Compound  Functional  Remark  log10(kd/s⁻¹) for desorption at 200 °C  log10(kd/s⁻¹) for desorption at 300 °C  log10(kd/s⁻¹) for desorption at 400 °C
CF3C(O)CCOH adsorbed on Rh(100)  detailed balance with unit sticking on r²SCAN+rVV10//rev-vdW-DF2  the same calculation in rev-vdW-DF2 missed its lab check on binding energies  -34.6  -25.0  -18.4